DFT results

gaseous BCl2(NHMe), name: dichloro(methylamino)borane | CCSD(T)//ωB97X-D3(BJ) | vertical ionization energy: 10.28 eV
an isolated pair of neutral Ca and Rb atoms, lowest electronic state found, relative to the separate atoms | scalar-relativistic PBE0 (remark: not checked against measurements) | interaction energy (3.25 Å apart): 0.432 eV | interaction energy (3.5 Å apart): 0.118 eV | interaction energy (3.75 Å apart): -0.069 eV
amorphous indium gallium zinc oxide with an atomic ratio of In:Ga:Zn = 2:1:1, In atom (with a share of the trapped electrons; neighbours O at 2.12, 2.15, 2.18 and 2.29 Å; nearest metal Ga at 2.66 Å; 1.68 Å from the defect) at an O vacancy holding one H (charge -1; as H on metal; the missing O was bonded to 3 In and 1 Zn; nearest metals Ga at 1.6 Å, In at 1.7 Å, In at 2.4 Å, Zn at 3.0 Å and In at 3.6 Å) | HSE06 on r2SCAN geometries (remark: such values missed their lab check, which had only other elements; a learned potential made the glass; metals trap two of the electrons, and in HSE06 such forms are almost never as stable as charge +1) | quadrupole coupling C_Q of ¹¹⁵In: -223 MHz | field-gradient asymmetry η: 0.52
fluorinated alpha-Al2O3(0001), 15.3 F/nm², reaction Al* + F* + SiI4(g) → AlI* + SiFI3(g) at a top Al atom (originally bonded to 3 O and 3 F), surface area of 1.37 nm² per cell | HSE06-D3(BJ)//r2SCAN+rVV10 (remark: not checked against measurements) | reaction energy of the ligand's uptake: 1.17 eV
hydroxylated monoclinic HfO2(-111) surface (2.3 terminal OH/nm², 2.3 bridging OH/nm²), F atom (bonded to C; one of 5 alike) of intact adsorbed hexafluoroacetylacetone (enol), adsorption density 0.76 nm⁻² | r2SCAN+rVV10 (remark: at best metastable, as a reacted form is lower; a bond of the surface opens) | bond length F-C: 1.35 Å | height above the adsorbate-free surface's top heavy atom: 2.8 Å
a Ga dangling bond (backed by three As) with Si in place of the Ga near the interface of Al2O3 on In0.5Ga0.5As(110), 0.8 Å into the In0.5Ga0.5As from interface 2, the lower (110) face of In0.5Ga0.5As against Al2O3 | HSE06 (remark: one site in one model) | net spin moment (charge state +2): 0.00 μB | length of the Si atom's shortest bond, to As (charge state +2): 2.311 Å | intrinsic atomic orbital (IAO) charge of the Si atom (charge state +2): 0.42 e
amorphous SiO2 with 4.1 OH per nm², reaction O-H* + MoCl5 → O-MoCl4* + HCl at a full inhibitor layer of 2,2,6,6-tetramethyl-3,5-heptanedione (enol) (bound by Hthd + OH* → C11H19O2* + H2O; 1.4 per nm²), 1.45 nm² cell, gas at 10 Pa | transition-state theory on optB88-vdW//r2SCAN+rVV10 (remark: not checked against measurements; one patch of a glass that a learned potential made; the reference layer relaxed to a lower form; the slab has a lower form; with estimated vibrations) | log10 of the net rate per site in s⁻¹, ignoring competing reactions (250 °C): -4.1 | log10 of the net rate per site in s⁻¹, ignoring competing reactions (400 °C): -3.6 | log10 of the net rate per site in s⁻¹, ignoring competing reactions (550 °C): -3.2
aqueous half-reaction [MoO2Cl2(OH)(H2O)]⁻ + e⁻ ⇌ [MoO2Cl2(OH)]²⁻ + H2O | PBE0-D3(BJ)/SMD//B3LYP-D4 with 12 explicit outer waters (remark: the method's mean absolute error on like measurements is 0.19 V) | standard reduction potential vs SHE: 0.01 V